- monoclinic HfO₂ (P2₁/c), interstitial titanium atom (Tiᵢ), charge +1, spin 1/2, about Ci symmetry, nucleus: O with 4 Hf at 2.14 to 2.24 Å, 4.81 Å from the atom with the most spin, mean of 2 alike: r2SCAN on HSE06 geometries ¹⁷O quadrupolar coupling constant C_Q -0.75 MHz, spin-up minus spin-down electron count in the atom's Voronoi cell 0.001 electrons
- α-quartz SiO₂ (P3₂21), interstitial carbon atom (Cᵢ), charge -1, spin 1/2, about C1 symmetry, nucleus: O with 2 Si at 1.61 to 1.63 Å, 2.87 Å from the atom with the most spin, the lower in isotropic coupling's size of 2 such: r2SCAN on HSE06 geometries ¹⁷O quadrupolar coupling constant C_Q -4.99 MHz, spin-up minus spin-down electron count in the atom's Voronoi cell 0.012 electrons